Calculations on Hf(NEt2)4 adsorbed on Mo(110), with half a layer of O in threefold hollows (2×1) (coverage 0.55 × 10¹⁴ cm⁻², molecular state) with r2SCAN+rVV10 (remark: at best metastable, as a reacted form is lower in r2SCAN+rVV10) yield a largest Δd(C-N) on adsorption of 0.022 Å.

Calculations on ZrCp(NMe2)3 adsorbed on bare monoclinic HfO2(-111) (coverage 0.76 per nm², intact) with r2SCAN+rVV10 yield a largest Δd(C-N) on adsorption of 0.033 Å.